Calculated properties

According to PBE, P<sub>O</sub> in iridium oxide (P4<sub>2</sub>/mnm) (1 out of 16) (remark: doubtful: it includes the strain energy of another functional's geometry) has a substitution energy E<sub>sub</sub> of 2.3 eV.